Simulation summary

Q: What does r2SCAN give for Zr2BeAs (space group P21/m)?
A: The interband part of Im ε(ω) at a photon energy of 3 eV is 14 and the interband part of Im ε(ω) at a photon energy of 5 eV is 9.4.

Task: estimate the r2SCAN result for CaB12 (space group Fm-3m).
Answer: interband part of Im ε(ω) at a photon energy of 0.5 eV 0.18, interband part of Im ε(ω) at a photon energy of 0.75 eV 2.4, interband part of Im ε(ω) at a photon energy of 1 eV 4.7, interband part of Im ε(ω) at a photon energy of 1.25 eV 19, interband part of Im ε(ω) at a photon energy of 1.5 eV 18 and interband part of Im ε(ω) at a photon energy of 2 eV 11

Q: What does r2SCAN give for Ca2ZnAl2 (space group C2/m)?
A: The interband part of Im ε(ω) at a photon energy of 0.5 eV is 53, the interband part of Im ε(ω) at a photon energy of 0.75 eV is 34, the interband part of Im ε(ω) at a photon energy of 1 eV is 27, the interband part of Im ε(ω) at a photon energy of 1.25 eV is 28, the interband part of Im ε(ω) at a photon energy of 1.5 eV is 26 and the interband part of Im ε(ω) at a photon energy of 2 eV is 17.

Task: estimate the r2SCAN result for Y2MnGaC (space group P4/mmm).
Answer: interband part of Im ε(ω) at a photon energy of 3 eV 12 and interband part of Im ε(ω) at a photon energy of 5 eV 5.1

Task: estimate the r2SCAN result for HfRh3Ge2 (space group P63/mmc).
Answer: interband part of Im ε(ω) at a photon energy of 3 eV 17 and interband part of Im ε(ω) at a photon energy of 5 eV 9.8

Q: What does r2SCAN give for ScTiZn2 (space group P4/mmm)?
A: The interband part of Im ε(ω) at a photon energy of 0.5 eV is 18, the interband part of Im ε(ω) at a photon energy of 0.75 eV is 16, the interband part of Im ε(ω) at a photon energy of 1 eV is 19, the interband part of Im ε(ω) at a photon energy of 1.25 eV is 28, the interband part of Im ε(ω) at a photon energy of 1.5 eV is 21 and the interband part of Im ε(ω) at a photon energy of 2 eV is 20.

Task: estimate the r2SCAN result for V11Ru (space group Immm).
Answer: interband part of Im ε(ω) at a photon energy of 0.5 eV 62, interband part of Im ε(ω) at a photon energy of 0.75 eV 26, interband part of Im ε(ω) at a photon energy of 1 eV 19, interband part of Im ε(ω) at a photon energy of 1.25 eV 20, interband part of Im ε(ω) at a photon energy of 1.5 eV 26 and interband part of Im ε(ω) at a photon energy of 2 eV 27

Task: estimate the r2SCAN result for Zr6AgIn (space group Pm-3).
Answer: interband part of Im ε(ω) at a photon energy of 3 eV 9.6 and interband part of Im ε(ω) at a photon energy of 5 eV 6.7